Within PBEsol, the (110) surface of Y2PdAg (space group P4/mmm) (9.9 Å film) is found to have a surface energy of 1.07 J/m².
Within HSE06, the (010) surface plane of Ag2HgGeS3Se (space group Cm) (4.0 Å film) is found to have an ionization energy of 6.53 eV.
BiSb2GaSe6 (space group Cm) was studied in BEEF-vdW, where its hole mass (harmonic mean over directions) equals 0.439 m_e.
The (010) surface of Hf2Se3 (space group C2/c) (5.6 Å film) was studied in HSE06, where its computed band gap equals 0.00 eV.